First-principles data

| Crystal | Case | Method | Remark | Result |
|---|---|---|---|---|
| antiparallel bilayer of GaSe-type AlS in AbbA AccA stacking | anion positions in capital letters, lowest atomic plane first | r2SCAN+rVV10 | not checked against measurements | energy relative to AbbA BaaB stacking 56.43 meV per unit cell; interlayer spacing between the facing atomic planes 3.838 Å |
| bilayer of GaSe-type In2SeTe (Se-In-In-Te from the bottom) with its upper layer shifted 5/12 of the cell's long diagonal from AbbA AccA stacking | sites lettered from the bottom, anions in capitals, AbbA BaaB is at 1/3 | r2SCAN+rVV10 | not checked against measurements | energy relative to AbbA BaaB stacking 10.56 meV per unit cell; interlayer spacing between the facing atomic planes 3.355 Å; electrostatic potential step (vacuum above minus below) 514.7 mV |
| antiparallel bilayer of GaSe-type GaTe midway between AbbA BaaB and AbbA CbbC stacking | anion positions in capital letters, lowest atomic plane first | rev-vdW-DF2 | not checked against measurements; sensitive to the choice of valence shells | energy relative to AbbA BaaB stacking 17.25 meV per unit cell; interlayer spacing between the facing atomic planes 3.555 Å |
| an antiparallel bilayer of GaSe-type AlS on GaS midway between AbbA BaaB and AbbA CbbC stacking | sites lettered from the bottom, anions in capitals, strained to a common lattice | r2SCAN+rVV10 | not checked against measurements | energy relative to AbbA BaaB stacking 13.60 meV per unit cell; interlayer spacing between the facing atomic planes 3.335 Å; electrostatic potential step (vacuum above minus below) 25.2 mV |
| bilayer of GaSe-type GaInS2 (S-Ga-In-S from the bottom) on GaSe midway between AbbA BaaB and AbbA CbbC stacking | bottom-up stacking notation, uppercase anions, strained into a commensurate 1×1 cell | DFT (LDA) | not checked against measurements | energy relative to AbbA BaaB stacking 14.71 meV per unit cell; interlayer spacing between the facing atomic planes 3.164 Å; electrostatic potential step (vacuum above minus below) -383.2 mV |
| bilayer of GaSe-type Ga2SSe (S-Ga-Ga-Se from the bottom) on GaS midway between AbbA BaaB and AbbA CbbC stacking | bottom-up stacking notation, uppercase anions, strained into a commensurate 1×1 cell | HSE06-D3(BJ) on r2SCAN+rVV10 geometries | not checked against measurements; sensitive to the layer spacing, which this method didn't relax | energy relative to AbbA BaaB stacking 18.17 meV per unit cell |